Calculated properties

With r2SCAN with spin–orbit coupling, we obtain for SrMg$_2$Sb$_2$ (P-3m1) (remark: The undoped crystal's own electrons and holes change the coefficient by 10 μV/K or more up to 10¹⁸ per cm³ at 900 K, and the second set's often at heavier doping and lower temperature too. Those values hang on the gap, and on giving electrons and holes the same relaxation time. r2SCAN usually makes a gap too narrow. HSE06 gives these bands a gap of 1.27 eV) a undoped Seebeck coefficient with scattering by density of states (600 K) of 226 μV/K and a undoped Seebeck coefficient with scattering by density of states (900 K) of 111 μV/K. With r2SCAN with spin–orbit coupling, we obtain for Ba2TeSe2 (I4/mmm) a undoped Seebeck coefficient with scattering by density of states (900 K) of -543 μV/K. Calculations on Ag2HgGeS4 (Pc) with r2SCAN with spin–orbit coupling (remark: The undoped crystal's own electrons and holes change the coefficient by 10 μV/K or more up to 10¹⁹ per cm³ at 900 K, and the second set's often at heavier doping and lower temperature too. Those values hang on the gap, and on giving electrons and holes the same relaxation time. r2SCAN usually makes a gap too narrow. HSE06 gives these bands a gap of 1.54 eV) yield a undoped Seebeck coefficient with scattering by density of states (600 K) of -694 μV/K and a undoped Seebeck coefficient with scattering by density of states (900 K) of -444 μV/K. With HSE06 with spin–orbit coupling, we obtain for AgGaSnTe$_4$ (I-4) a undoped Seebeck coefficient with scattering by density of states (600 K) of 170 μV/K and a undoped Seebeck coefficient with scattering by density of states (900 K) of 31 μV/K. With r2SCAN with spin–orbit coupling, we obtain for C$_{12}$H$_8$FeN$_{10}$ (C2/m) a undoped Seebeck coefficient with scattering by density of states (900 K) of 733 μV/K. With r2SCAN with spin–orbit coupling, we obtain for CaZn$_3$O$_4$ (Amm2) a undoped Seebeck coefficient with scattering by density of states (900 K) of -900 μV/K. With HSE06 with spin–orbit coupling, we obtain for B2 IrAl a undoped Seebeck coefficient with scattering by density of states (300 K) of 7 μV/K, a undoped Seebeck coefficient with scattering by density of states (600 K) of 22 μV/K and a undoped Seebeck coefficient with scattering by density of states (900 K) of 45 μV/K. Calculations on β-silver gallate with r2SCAN with spin–orbit coupling (remark: The undoped crystal's own electrons and holes change the coefficient by 10 μV/K or more up to 10¹⁹ per cm³ at 600 K and up to 10²⁰ at 900 K, and the second set's often at heavier doping and lower temperature too. Those values, of which some even have their sign reversed, hang on the gap, and on giving electrons and holes the same relaxation time. r2SCAN usually makes a gap too narrow. HSE06 gives these bands a gap of 1.78 eV; The holes are so heavy that they may hop rather than move in bands, which the calculation assumes) yield a undoped Seebeck coefficient with scattering by density of states (600 K) of -439 μV/K and a undoped Seebeck coefficient with scattering by density of states (900 K) of -269 μV/K. Calculations on scandium sesquitelluride (Sc$_2$Te$_3$) (R-3) with r2SCAN with spin–orbit coupling (remark: The undoped crystal's own electrons and holes change the coefficient by 10 μV/K or more up to 10¹⁸ per cm³ at 300 K, up to 10¹⁹ at 600 K and up to 10²⁰ at 900 K, and the second set's often at heavier doping and lower temperature too. Those values hang on the gap, and on giving electrons and holes the same relaxation time. r2SCAN usually makes a gap too narrow. HSE06 gives these bands a gap of 0.56 eV) yield a undoped Seebeck coefficient with scattering by density of states (300 K) of 289 μV/K, a undoped Seebeck coefficient with scattering by density of states (600 K) of 164 μV/K and a undoped Seebeck coefficient with scattering by density of states (900 K) of 128 μV/K. With r2SCAN with spin–orbit coupling, we obtain for WC-type niobium(III) nitride (remark: The undoped crystal's own electrons and holes change the coefficient by 10 μV/K or more up to 10²⁰ per cm³ at 300 K, up to 10²¹ at 600 K and up to 10²¹ at 900 K, and the second set's often at heavier doping and lower temperature too. Those values hang on the overlap, and on giving electrons and holes the same relaxation time. r2SCAN can close a real gap. HSE06 gives these bands no gap) a undoped Seebeck coefficient with scattering by density of states (300 K) of 5 μV/K, a undoped Seebeck coefficient with scattering by density of states (600 K) of -2 μV/K and a undoped Seebeck coefficient with scattering by density of states (900 K) of -12 μV/K. Calculations on MgHg$_2$Te$_3$ (Cmc2$_1$) with HSE06 with spin–orbit coupling yield a undoped Seebeck coefficient with scattering by density of states (600 K) of -697 μV/K and a undoped Seebeck coefficient with scattering by density of states (900 K) of -462 μV/K. Calculations on tungstia (WO$_3$) (Pm-3m) with HSE06 with spin–orbit coupling yield a undoped Seebeck coefficient with scattering by density of states (900 K) of -823 μV/K. With HSE06 with spin–orbit coupling, we obtain for CoAuS2 (R-3m) a undoped Seebeck coefficient with scattering by density of states (600 K) of 704 μV/K and a undoped Seebeck coefficient with scattering by density of states (900 K) of 467 μV/K. With r2SCAN with spin–orbit coupling, we obtain for Cu$_2$SiS$_3$ (Cmc2$_1$) a undoped Seebeck coefficient with scattering by density of states (900 K) of -174 μV/K. With r2SCAN with spin–orbit coupling, we obtain for MgB4 (Pnma) (remark: The undoped crystal's own electrons and holes change the coefficient by 10 μV/K or more up to 10¹⁸ per cm³ at 600 K and up to 10¹⁹ at 900 K, and the second set's often at heavier doping and lower temperature too. Those values hang on the gap, and on giving electrons and holes the same relaxation time. r2SCAN usually makes a gap too narrow. HSE06 gives these bands a gap of 0.67 eV) a undoped Seebeck coefficient with scattering by density of states (300 K) of 701 μV/K, a undoped Seebeck coefficient with scattering by density of states (600 K) of 372 μV/K and a undoped Seebeck coefficient with scattering by density of states (900 K) of 260 μV/K. With r2SCAN with spin–orbit coupling, we obtain for BaLa$_2$ZnS$_5$ (I4/mcm) a undoped Seebeck coefficient with scattering by density of states (900 K) of -781 μV/K.